Calculated properties

| formula | case | method | remark | result |
|---|---|---|---|---|
| Si(100)-(2×1), with one H on each dimer atom | 1.18 nm² cell | r²SCAN+rVV10 | - | highest occupied level of the slab's upper half (relative to vacuum) -5.22 eV; lowest unoccupied level of the slab's upper half (relative to vacuum) -3.77 eV |
| β-Si3N4(0001) substrate with reactive-site densities of 6.0 NH2/nm² and 6.0 NH/nm² | reaction N-InMe2* + NH3 + NH3 → N-InMe(NH2)* + CH4 + NH3 (co-reactant's ligand exchange; following N-H* + InMe3 → N-InMe2* + CH4; the grafted In is bonded to one N and two NH2 of the surface), slab model with a 1.50 nm² lateral cell | ωB97M-V//r²SCAN+rVV10 | not checked against measurements | co-adsorption energy of both molecules before reaction (negative if bound) -0.74 eV; reaction energy (from the separated reactants to the separated products) -0.51 eV; reaction energy (from the separated reactants to the separated products, at the best site found) -0.62 eV; reaction energy (from the separated reactants to the adsorbed products, before desorption) -1.18 eV; desorption energy of both gaseous products 0.67 eV |
| polar orthorhombic (Pca21) Hf0.5Zr0.5O2 with uncompensated vacancies on 3.12% of the O sites | (111) film at -2% biaxial strain, one quasi-random Hf16Zr16O62 cell | r²SCAN+rVV10 | - | mean Bader charge of Hf 2.71 e; mean Bader charge of Zr 2.55 e; mean Bader charge of O -1.36 e |
| free-standing wurtzite (P6_3mc) AlN(10-10) slab with 4 cation layers | adsorbate-free | HSE06 on r²SCAN+rVV10 geometries | not checked against measurements; the k-mesh can miss a band edge | ionisation energy (mean of both faces) 6.33 eV; electron affinity (mean of both faces) 2.45 eV; computed band gap (counting any surface states) 3.88 eV |